{"formula": "trigonal BaRuTeO6", "sg": "P312", "xc": "r2SCAN+rVV10", "net magnetization [Bohr magnetons per atom]": 0.22}
{"formula": "PdNiCu", "sg": "I4mm", "case": "(110) surface, 7.5 Å film", "xc": "vdW-DF-cx", "net magnetization [Bohr magnetons per atom]": 0.27}
{"formula": "CeSbTe", "case": "(001) film, about 9 Å thick, with S for the outermost Te", "xc": "DFT-HSE06", "net magnetization [Bohr magnetons per atom]": 0.33}
{"formula": "L21 NbCo2Ga", "xc": "DFT-HSE06", "net magnetization [Bohr magnetons per atom]": 0.53, "observed": "saturation moment per atom = 0.347 μB (at 4.2 or 5 K)"}
{"formula": "trigonal Mn2Rh3Sb(10-10)", "sg": "P-3m1", "case": "15.0 Å film", "xc": "DFT-r2SCAN", "net magnetization [Bohr magnetons per atom]": 1.54}
{"formula": "monoclinic Pd2NiF8(1 0 0)", "sg": "C2/m", "case": "13.4 Å film", "xc": "HISS", "remark": "not the ground state; doubtful", "net magnetization [Bohr magnetons per atom]": 0.24}
{"formula": "Co2NiAl", "sg": "I-4m2", "case": "(100) surface, 7.3 Å film", "xc": "mBEEF", "net magnetization [Bohr magnetons per atom]": 0.88}
{"formula": "rhombohedral LiCrSe2(11-20)", "sg": "R-3m", "case": "14.6 Å film", "xc": "PBEsol+U", "net magnetization [Bohr magnetons per atom]": 0.75}
{"formula": "TaCo8", "sg": "I4/mmm", "xc": "r2SCAN+rVV10", "net magnetization [Bohr magnetons per atom]": 1.31}
{"formula": "rhombohedral Ba6RuOsN6O", "sg": "R3", "xc": "DFT-HSE06", "net magnetization [Bohr magnetons per atom]": 0.13}
{"formula": "UCuSb2", "sg": "P4/nmm", "xc": "DFT (LDA)", "net magnetization [Bohr magnetons per atom]": 0.56}
{"formula": "NiSb2O6", "sg": "P42/mnm", "case": "(100) surface, 9.3 Å film", "xc": "DFT-r2SCAN", "net magnetization [Bohr magnetons per atom]": 0.22}
{"formula": "WCoPt2", "sg": "I4/mmm", "case": "(100) surface, 5.7 Å film", "xc": "HSE03", "net magnetization [Bohr magnetons per atom]": 0.48}
{"formula": "Pd2CoCuO4", "sg": "P2/m", "xc": "DFT-r2SCAN", "net magnetization [Bohr magnetons per atom]": 0.21}
{"formula": "orthorhombic Cr2Te2BrI", "sg": "Pmm2", "case": "sheet, 2 layers", "xc": "HSE06+D3(BJ)", "net magnetization [Bohr magnetons per atom]": 1.01}
{"formula": "CrFe4Ir4", "sg": "I4/mmm", "xc": "DFT-PBEsol", "remark": "doubtful: two programs disagree under PBEsol", "net magnetization [Bohr magnetons per atom]": 0.67}